First-principles data

At the transition-state theory on rev-vdW-DF2//r2SCAN+rVV10 level, the reaction N-H* + Ta(NtBu)(NMe2)3 → N-Ta(NtBu)(NMe2)2* + HNMe2 (Ta(NtBu)(NMe2)3 = (tert-butylimido)tris(dimethylamido)tantalum) on amorphous Si3N4 with 4.3 NH2 and 4.3 NH per 100 Å² of surface (1.16 nm² cell, gas at 10 Pa) (remark: this method missed its lab check on sticking probabilities; crowded by its periodic images; its edge-sharing tetrahedra may be unusually reactive; one patch of a glass that a learned potential made; the slab has a lower form) shows a log10 of the net rate per site in s⁻¹ at 150 °C, ignoring competing reactions of 0.8, a log10 of the net rate per site in s⁻¹ at 250 °C, ignoring competing reactions of -0.2, a log10 of the net rate per site in s⁻¹ at 350 °C, ignoring competing reactions of -0.9 and a log10 of the net rate per site in s⁻¹ at 450 °C, ignoring competing reactions of -1.3.

According to r²SCAN, H incorporated on the P sublattice in InP (neutral, H relaxed off the site, like an interstitial beside a vacancy) has a H–In distance for the 2 nearest In atoms among the neighbors of H and of its initial site of 2.01 Å, a H–In stretching force constant for the 2 nearest In atoms among the neighbors of H and of its initial site of 1.2 eV/Å², a H–In distance (3rd to 4th nearest In among the neighbors of H and of its initial site) of 3.30 Å and a stretching constant k(H–In) for the 3rd–4th nearest In among atoms neighboring H or its starting site of 0.1 eV/Å².

According to transition-state theory on rev-vdW-DF2//r2SCAN+rVV10 (no better than guessing on published processes), the initial uptake of RuO4 after the inhibitor pyrrole (100 Pa; a layer with a one-molecule gap in each cell wherever it stays) on bare Cu(111) against SiOCH (modelled by methylated amorphous SiO2 with 2.8 Si-CH3 and 1.4 OH per nm²) (precursor at 10 Pa) (remark: this method missed its lab check on sticking probabilities; first steps on ideal surfaces, not a film's selectivity; one patch of a glass that a learned potential made; the slab may have a lower form; this approach missed its lab check on selectivity; uptake on Cu(111) is rough; uptake on SiOCH may be too low) has a log10 of the uptake rate ratio of Cu(111) to SiOCH at 150 °C of 13.8, a log10 of the uptake rate ratio of Cu(111) to SiOCH at 250 °C of 11.9 and a log10 of the uptake rate ratio of Cu(111) to SiOCH at 350 °C of 10.6.

At the r²SCAN level, interstitial B at the coincidence interface of RuAl(110) with Ta-terminated WC-type TaN(0001) (one solute atom per 1.51 nm², matched at 6:10 surface cells, rotated by 24.7°, TaN strained by 1.6% and -0.5%) (remark: this method missed its lab check; an idealized interface, with no sites tried inside the TaN; its electronic state is unsure; the host has moments that may be an artifact; the conductor would break within itself first) shows a Rice-Wang strengthening energy per solute atom (positive = strengthening, negative = embrittling), solute remaining on the RuAl surface of -0.36 eV and a change in work of separation per unit area, solute on the RuAl fracture surface of -0.04 J m⁻².